DFT results

## ordered Hf0.5Zr0.5O2 [#7], complex formed by substitutional Al on the Hf site and an interstitial H atom, ordered phase of the alloy, minimum-energy defect configuration at each q
r2SCAN results
remark: not checked against measurements
(0/2-) charge transition level above the VBM: 3.57 eV
pressure coefficient of the (0/-2) transition level relative to the valence band maximum: 8 meV/GPa
pressure dependence of the (0/-2) level depth below E_C, d(E_C − E_T)/dP: 5 meV/GPa

## wurtzite GaN [P63mc], N on Ga's site, in its lowest form at each charge
HSE06 results
remark: not checked against measurements
(2+/+) charge transition level above the VBM: 1.07 eV
pressure coefficient of the (+2/+1) transition level relative to the valence band maximum: -48 meV/GPa
pressure dependence of the (+2/+1) level depth below E_C, d(E_C − E_T)/dP: 86 meV/GPa

## ScAl7N8 [Cm], La on Sc's site, an ordered alloy
DD-RSH-CAM results
remark: less sure for a partly filled d or f shell
(+/0) charge transition level above the VBM: 1.52 eV
donor ionization energy (+/0): 4.49 eV

## monoclinic HfO2 [#14], interstitial Mo atom
HSE06 results
remark: a lower state may be missing; less sure for a partly filled d or f shell; the host's gap may be too narrow; this method missed its lab check
(5+/4+) charge transition level above the VBM: 1.31 eV
(5+/4+) charge transition level below the CBM: 4.38 eV
(4+/3+) charge transition level above the VBM: 1.91 eV
(4+/3+) charge transition level below the CBM: 3.77 eV
(3+/2+) charge transition level above the VBM: 2.70 eV
(3+/2+) charge transition level below the CBM: 2.99 eV

## alpha-Al2O3, substitutional Cr on the Al site, net spin moment: 4 μB for charge -1, 5 μB for charge -2
HISS results
remark: this method missed its lab check
(-/2-) charge transition level above the VBM: 8.55 eV
(-/2-) charge transition level below the CBM: 0.90 eV

## diamond cubic Si, complex formed by the vacancy and an interstitial Cl atom, net spin moment: 0 μB for charge +1, 1 μB for charge 0
HISS results
remark: may be a broken-symmetry spin state; this method missed its lab check
(+/0) charge transition level above the VBM: 0.92 eV
donor ionization energy (+/0): 0.50 eV

## wurtzite CdS [P63mc], interstitial C
r2SCAN+rVV10 with HSE06 band edges results
remark: a lower state may be missing
(+/0) charge transition level above the VBM: 1.41 eV
donor ionization energy (+/0): 0.82 eV

## As2Se3 [#12], interstitial W atom
G0W0 from r2SCAN + r2SCAN+rVV10 relaxation energies results
remark: a lower state may be missing; spin-orbit coupling matters here, and is left out; less sure for a partly filled d or f shell; not converged with the cell's size; not checked against measurements
(2+/0) charge transition level above the VBM: 0.58 eV